Simulation summary

* hydroxylated monoclinic HfO2(001), with 7.6 bridging OH per nm², Cl atom (bonded to Si; one of 2 alike) of intact adsorbed SiCl4, coverage 0.95 per nm²: HSE06 ΔSCF on r²SCAN+rVV10 geometries (remark: not checked against measurements) ΔBE(Cl 2p3/2) vs. Cl bonded to Si in SiCl4(g) -1.76 eV
* clean Cu(100), Cl atom (bonded to 4 Cu of the surface) of reacted SiH2Cl2 (split into ClH2Si (on Cu) and Cl (on Cu)), areal coverage of 0.99 per square nanometer: PBEsol ΔSCF on r²SCAN+rVV10 geometries (remark: not checked against measurements; other products may be lower) Cl 2p3/2 binding energy shift relative to Cl bonded to Si in gas-phase SiH2Cl2 (work function of the adsorbate-free surface added) -3.01 eV